First-principles data

Compound & Symmetry & Method & Highest Γ-point phonon frequency of the simulation cell [cm^-1] \\
\hline
Cd₂Se₂TeZn & I4̄m2 & Stillinger-Weber (force field) & 302.9 \\